Calculated properties

crystal & symmetry & case & theory & remark & substitution energy E_sub [eV] \\
\hline
ZnMgO2 & P-4m2, No. 115 & In(Zn) center, substitution level 1/8 & r2SCAN+D3(BJ) & doubtful & 1.35 \\
beta-Si3N4 & P6_3/m, No. 176 & Al(Si) center, substitution level 1/12 & DFT-PBEsol & - & 1.53 \\